## bare amorphous InGaZnO4, C atom (bonded to H and 2 C; one of 3 alike) of intact adsorbed pyridine, coverage 0.86 per nm²
r²SCAN+rVV10 results
remark: one small patch, and a learned potential made the glass
r(C-H): 1.08 Å
shortest C–C bond length: 1.38 Å
maximum bond distance r_max(C–C): 1.39 Å
z − z(top heavy atom of the adsorbate-free surface): 2.4 Å

## clean cubic TaN(100) in a distorted geometry, N atom (bonded to N and O, and to Ta of the surface) of intact adsorbed N2O, coverage 0.65 × 10¹⁴ cm⁻²
RPBE ΔSCF on r²SCAN+rVV10 geometries results
remark: its lab check passed, but had no case like this; the thin slab distorts; the surface is metastable, as it has a lower form; the slab is probably too thin, so it may be 0.4 eV off; at best metastable, as a reacted form is lower
N 1s core-level binding energy (CLBE, Fermi-level reference, aligned to one measured peak): 399.46 eV
ΔBE(N 1s) vs. the substrate peak: 1.01 eV

## prereaction complex for gas-phase formation of BCl2NHN(CH3)2 and HCl from BCl3 and (CH3)2NNH2 by protonolysis, total electron spin 0
r²SCAN-D4//ωB97X-D3(BJ) results
remark: not checked against measurements
enthalpy relative to the separated reactants at 298 K: -111.8 kJ mol⁻¹

## baddeleyite (O2Zr), defect pair of fluorine on the oxygen site and an oxygen vacancy, charge -1, on the O site with 4 Zr at 2.15 to 2.27 Å and the O site with 3 Zr at 2.05 to 2.16 Å, atom: O with 3 Zr at 2.05 to 2.15 Å, 3.6 Å from the defect
r2SCAN meta-GGA results
O Bader charge q (ground state): -1.31 e
Δq_Bader(O) relative to the pristine bulk: -0.01 e

## second transition state in the aqueous cleavage of the Sn-O bond of Sn(CH3)(OH)2-OSn(OH)2CH3 (a cluster model of a tin-oxo resist) by two HF, 3 further explicit waters, etchant at 1 mol/L, its parts already together, a path on which the metal first binds the new group; at this point: 2 H transfers
B3LYP-D4/C-PCM results
Sn(central)–O(leaving) bond length: 2.041 Å
imaginary frequency magnitude: 674 cm-1

## an isolated pair of neutral Mo atoms, lowest electronic state found
scalar-relativistic r²SCAN results
E(HOMO) at a distance of 0.7 Å: -2.74 eV
E(HOMO) at a distance of 0.8 Å: -3.34 eV
E(HOMO) at a distance of 0.9 Å: -3.55 eV
E(HOMO) at a distance of 1 Å: -3.60 eV
E(HOMO) at a distance of 1.1 Å: -3.63 eV
E(HOMO) at a distance of 1.2 Å: -3.67 eV

## bixbyite In2O3, technetium on the indium site, lowest-energy configuration for each charge state
DD-r²SCAN results
remark: not checked against measurements
transition level ε(3+/2+) measured from the VBM: 0.93 eV
pressure coefficient of ε(+3/+2) − EV: -28 meV/GPa
pressure coefficient of EC − ε(+3/+2): 64 meV/GPa

## non-crystalline In–Ga–Zn oxide with [In]:[Ga]:[Zn] = 2:1:2, O atom (bonded to 3 In; 3.44 Å from the defect) at interstitial H (charge +1; as a hydroxyl; nearest metals In at 2.5 Å, Zn at 2.7 Å, In at 2.8 Å, Ga at 2.9 Å and In at 3.1 Å)
LAK on r²SCAN geometries results
remark: such values missed their lab check; a learned potential made the glass
electric quadrupole coupling constant C_Q of the O-17 nucleus: 3.70 MHz

## decomposition of adsorbed SiH3OC(CF3)(CHC(CF3)(O)) to adsorbed hfac and SiH3 on Cu(111), hfac: hexafluoroacetylacetonate
RPBE//rev-vdW-DF2 results
remark: it probably has a faster way to split; the top lies below the separated reactants or products
transition-state energy referenced to the vapor-phase reactant: 1.25 eV

## F⁻-induced Sn–O bond scission in the SnO2 model cluster Sn(OH)3-OSn(OH)3 in water, explicit solvation by 6 further H2O, 1 mol dm⁻³ etchant, mechanism in which the metal first coordinates the new ligand
ωB97M-V/SMD//B3LYP-D4 results
remark: this method missed its lab check; the change with temperature is unreliable; rough, as its top isn't a saddle; a lower path may exist; the metal has fewer neighbors than in many solids, so may react far more easily than its film; the metal may hold too few waters; ωB97M-V's barriers on metals are below measured ones; forms with a further bridge, which can be much lower, were left out
ΔG‡ at 80 °C (maximum rise in G from the reactants or any prior minimum): 84.8 kJ mol⁻¹
decadic logarithm of the Eyring–Polanyi rate per bond in s⁻¹ at 80 °C with etchant at 1 mol dm⁻³: 0.3

## aqueous-phase SO4²⁻, singlet; ligand, in any protonation state: sulfate
B3LYP-D4/C-PCM with no outer waters results
harmonic frequency of the highest-energy normal mode: 1027 cm-1

## Si, osmium interstitial, total spin moment of 1 μB in the +1 charge state and 2 μB in the 0 charge state
r2SCAN meta-GGA results
remark: such values missed their lab check
energy released on relaxing charge state +1 from the equilibrium geometry of charge state 0 to its own: 0.02 eV
Huang–Rhys factor S for relaxation in charge state +1 from the geometry of charge state 0: 0.75
effective harmonic phonon energy of the q = +1 potential energy curve in the +1/0 configuration coordinate diagram: 23 meV
energy released on relaxing charge state 0 from the equilibrium geometry of charge state +1 to its own: 0.02 eV
Huang–Rhys factor S for relaxation in charge state 0 from the geometry of charge state +1: 0.75
effective harmonic phonon energy of the q = 0 potential energy curve in the +1/0 configuration coordinate diagram: 23 meV

## 180° domain boundary on (11-20) in wurtzite GaN, {11-20} inversion domain boundary, biaxially strained by -2% in the plane normal to [0001]
r²SCAN+rVV10 results
remark: this method missed its lab check
dilation across the domain wall: 6 pm

## a-SiO2 (4.1 OH/nm²), reaction [C4H9O3P]H* + RuCp2 → [C4H9O3P]Ru(C5H5)* + CpH (RuCp2 = bis(cyclopentadienyl)ruthenium) at a full inhibitor layer of butylphosphonic acid (bound by BuPO3H2 + OH* → PC4H10O3* + H2O; 3.4 per nm²), less one molecule per cell,, surface cell area 1.45 nm², p = 10 Pa
transition-state theory on ωB97M-V//r²SCAN+rVV10 results
remark: not checked against measurements; one patch of a glass that a learned potential made; the slab has a lower form; with estimated vibrations
log10 of the net rate per site in s⁻¹ at 150 °C, for this reaction in the absence of competing ones: -17.4
log10 of the net rate per site in s⁻¹ at 250 °C, for this reaction in the absence of competing ones: -14.2
log10 of the net rate per site in s⁻¹ at 350 °C, for this reaction in the absence of competing ones: -12.0

## anatase (O2Ti), titanium vacancy, charge -1, spin 1/2, about Cs symmetry, nucleus: Ti with 6 O at 1.80 to 2.23 Å, 3.18 Å from the atom with the most spin
DD-PBE0 on HSE06 geometries results
remark: this charge is never the stable one; the state is in doubt
isotropic part of the ⁴⁷Ti hyperfine tensor: 1.06 MHz
dipolar hyperfine constant T for ⁴⁷Ti (A∥ = a_iso + 2T): -0.05 MHz
e²qQ/h of ⁴⁷Ti: 33.1 MHz
∫(ρ↑ − ρ↓) dV over the atom's Voronoi cell: -0.004 electrons

## cubic AsGa (F-43m), Mn_Ga at the (111) intrinsic stacking fault, charge state -1
PBEsol on rescaled r²SCAN geometries (VASP) results
remark: not checked against measurements; uncertain by about 0.005 eV from the potential step across the fault
dopant segregation energy at the site closest to the fault plane, taken from the side of the polar fault with the lower dopant energy, negative values meaning segregation is favored: -0.014 eV